optB88-vdW//rev-vdW-DF2 gives O atom adsorbed on Rh(111) at a CHC precoverage of 3.0 nm⁻² (1.01 nm² surface supercell) (remark: the same calculation in rev-vdW-DF2 missed its lab check on clean surfaces) a formation energy ΔE$_f$ with respect to gaseous H$_2$O and H$_2$ of 0.31 eV and an adsorption energy relative to that on the clean surface (positive = destabilized) of 0.15 eV. RPBE//rev-vdW-DF2 predicts that H adatom on Si-terminated TaSi$_2$(10$\bar{1}$2) at an H precoverage of 13.8 nm⁻² (1.53 nm² surface supercell) (remark: the same calculation in rev-vdW-DF2 missed its lab check on clean surfaces; the surface itself rearranges) has a formation energy relative to H$_2$(g) of 0.04 eV and an adsorption energy relative to that on the clean surface (positive = destabilized) of 0.26 eV. rev-vdW-DF2 predicts that the adsorbed Ta(CH$_3$)$_2$(NH)Cl$_2$ species on the N-terminated (10$\bar{1}$1) facet of ε-phase TaN (remark: this method missed its lab check; some starts fell apart, so it may be short-lived) has a reaction energy of formation from solid tantalum and the gases CH$_4$, HCl, NH$_3$ and H$_2$ of -4.53 eV. DFT-HSE06 predicts that interstitial H near the interface of amorphous Al2O3 on amorphous SiO2 (3.6 Å into the amorphous SiO2 from interface 1, bonded to 1 O at charge +1, bonded to 1 Si at charge -1, Fermi level at the VBM of amorphous Al2O3, against H2 molecules) (remark: one site in one model; its depth differs with its charge; not checked against measurements) has a formation energy (q = +1) of -3.13 eV and a formation energy (q = -1) of 4.60 eV. DFT-HSE06 predicts that interstitial Zn near the interface of amorphous Al2O3 on amorphous InGaZn4O7 (6.9 Å into the amorphous InGaZn4O7 from interface 2, bonded to 4 O at charge +2, Fermi level at the VBM of amorphous InGaZn4O7, against hcp Zn) (remark: one site in one model; includes a wider rearrangement of the stack; the defect moves or rebonds away from this site; not converged with the cell's size; a hybrid's energy for a metal is a doubtful reference; not checked against measurements) has a formation energy (q = +2) of -5.59 eV. RPBE//rev-vdW-DF2 gives CH$_2$CH$_2$OH on the hfac-covered Ru(0001) surface (1.3 hfac nm⁻²) (1.59 nm² cell, hfac: hexafluoroacetylacetonate) (remark: the same calculation in rev-vdW-DF2 missed its lab check on clean surfaces) a formation energy (gas-phase references: CH$_4$, H$_2$O, H$_2$) of 2.29 eV. HISS gives interstitial H near the interface of pseudomorphic Al0.5Ga0.5N on GaN(0001) (5.3 Å into the GaN from interface 1, the Ga face, (0001), of GaN against Al0.5Ga0.5N, bonded to 1 N at charge +1, bonded to 3 Ga at charge -1, Fermi level at the VBM of GaN, against H2 molecules) (remark: one site in one model; its depth differs with its charge; not checked against measurements) a formation energy (q = +1) of -1.21 eV. rev-vdW-DF2 predicts that CH$_3$O on CO/Mo(110) at a precoverage of 7.1 CO/nm² (1.12 nm² surface supercell) (remark: this method missed its lab check on clean surfaces) has a formation energy (gas-phase references: CH$_4$, H$_2$O, H$_2$) of -0.52 eV and an adsorption energy relative to that on the clean surface (positive = destabilized) of 0.01 eV. HISS gives extra O atom at an interstitial site near the amorphous ZrO$_2$/amorphous Al$_2$O$_3$ interface (d = 3.2 Å from interface 2 into a-ZrO$_2$, bonding: 2 O (q = +2), 3 Zr (q = -2), E$_F$ = VBM of a-ZrO$_2$, reference: molecular O$_2$) (remark: one site in one model; its depth differs with its charge; not checked against measurements) a formation energy (q = +2) of -2.44 eV. optB88-vdW//rev-vdW-DF2 gives atomic H adsorbed on Si-terminated CoSi2(111) precovered with 5.4 CH3 per nm² (1.12 nm² cell) (remark: the same calculation in rev-vdW-DF2 missed its lab check on clean surfaces; the surface itself rearranges) a formation energy relative to H$_2$(g) of -0.52 eV and an adsorption energy relative to that on the clean surface (positive = destabilized) of -0.21 eV. optB88-vdW//rev-vdW-DF2 gives an adsorbed H atom on Al/Ni-terminated NiAl(110) in the presence of preadsorbed Ni (22.4 atoms nm⁻²) (0.94 nm² surface supercell) (remark: the same calculation in rev-vdW-DF2 missed its lab check on clean surfaces) a formation energy relative to H$_2$(g) of -0.54 eV and an adsorption energy relative to that on the clean surface (positive = destabilized) of -0.29 eV. rev-vdW-DF2 predicts that Al(CH3)2ClF adsorbed on Al-terminated D023-ZrAl3(110) (remark: this method missed its lab check) has a reaction energy of formation from solid aluminum and the gases CH$_4$, HCl, HF and H$_2$ of -3.31 eV.